Calculated properties

* gaseous [MgF2]2, name: magnesium difluoride dimer: r2SCAN-D4//ωB97X-D3(BJ) (remark: not checked against measurements) adiabatic ionization energy 11.52 eV, vertical electron affinity 0.66 eV, adiabatic electron affinity (the anion is rearranged) 1.50 eV, anion vertical detachment energy (the anion is rearranged) 2.44 eV
* a-InGaZnO₄ at a low density of 5.24 g/cm³, O atom (bonded to 3 In; 3.76 Å from the defect) at an O vacancy (charge +2; the missing O was bonded to 1 In, 1 Ga and 1 Zn; nearest metals In at 2.5 Å, Zn at 2.7 Å, Ga at 2.8 Å, Zn at 3.0 Å and In at 3.1 Å): LAK on r2SCAN geometries (remark: such values missed their lab check; a learned potential made the glass) quadrupole coupling C_Q of ¹⁷O 4.17 MHz
* β-Si3N4(0001) with 6.0 NH2 and 6.0 NH per nm², band of the N-H stretch of hydrogen-bonded NH bonded to two Si (mixed with the antisymmetric C-H stretch of CH2 bonded to C and Si; the lower in wavenumber of 2 such; 2 modes per cell) at the reacting site after the step N-H* + Si(nPr)Cl3 → N-Si(nPr)Cl2* + HCl, 1.5 nm² cell: r2SCAN+rVV10 (remark: such values missed their lab check in r2SCAN+rVV10; the product may have lower forms; rough for a hydrogen-bonded group) anharmonic wavenumber (Morse estimate) 2861 cm-1
* Si-site vacancy at the Si/Zr-terminated surface of the CrB-type ZrSi(111) slab, without reconstruction, thermodynamically most stable termination: r2SCAN (remark: not checked against measurements; uses lower magnetic states in which it wasn't relaxed) Vineyard attempt frequency (along [1-10]) 63 THz, magnitude of the saddle's imaginary frequency (along [1-10]) 3.5 THz
* gaseous GaMe(vinyl), name: methyl(vinyl)gallium: ωB97X-D3(BJ) shortest Ga-C distance (center to ligand) 1.981 Å, longest Ga-C distance (center to ligand) 1.994 Å, C-Ga-C angle 116 degrees
* EtCOOH adsorbed on α-quartz SiO2(0001) with 9.7 geminal silanols per nm², coverage 0.70 × 10¹⁴ cm⁻², molecular state: r2SCAN+rVV10 deformation energy of the surface 0.64 eV, deformation energy of the adsorbate 0.11 eV, interaction energy of the deformed adsorbate and surface -1.51 eV, nonlocal dispersion term of the adsorption energy -0.21 eV
* freestanding ZnO thin film with (11-20) orientation and 10 cation layers derived from the wurtzite structure (P63mc), adsorbate density 3 H₂O/29 Å² on each face: one-shot HSE06 on r2SCAN+rVV10 orbitals and geometries (remark: not checked against measurements; some molecules are loosely bound and turn easily; sensitive to the arrangement of H; the k-mesh can miss a band edge) electron affinity (from the bulk band edge, mean of both faces) 3.87 eV
* InP (F-43m) with Si on 6.25% of the P sites (1.2×10²¹ cm⁻³), periodic array of neutral dopants, at the undoped r2SCAN+rVV10 lattice, no spin-orbit coupling: LAK on r2SCAN geometries (remark: not checked against measurements) Fermi level below the valence band edge (undoped host with as many holes in rigid bands) 0.258 eV, density of states at the Fermi level (undoped host with as many holes in rigid bands) 7.5e+21 per eV per cm³
* symmetrical tilt grain boundary (10-11)[1-210] in hcp zirconium: RPBE (remark: the same calculation in r2SCAN missed its lab check; sensitive to the k-points) grain boundary energy 0.106 J/m²
* perovskite SrHfO3, (001) film at 0% biaxial strain, space group Pnma: PBEsol (remark: not checked against measurements) lowest zone-center optical phonon (20-atom cell, no LO-TO splitting) 85 cm-1, highest zone-center optical phonon (20-atom cell, no LO-TO splitting) 809 cm-1
* hexagonal vanadium disilicide: TASK (remark: not checked against measurements) ballistic conductance per area (across the (0001) plane) 0.384 ×10¹⁵ S/m², ballistic conductance per area (across the (10-10) plane) 0.384 ×10¹⁵ S/m², ballistic conductance per area (across the (11-20) plane) 0.388 ×10¹⁵ S/m², ballistic conductance per area (across the (10-11) plane) 0.417 ×10¹⁵ S/m², ballistic conductance per area (mean over all planes) 0.407 ×10¹⁵ S/m²
* bare Cu(111), C atom (bonded to 2 H and 2 C) of intact adsorbed EtCOOH, coverage 1.14 per nm²: r2SCAN on r2SCAN+rVV10 geometries Bader charge of C (ground state) 0.04 e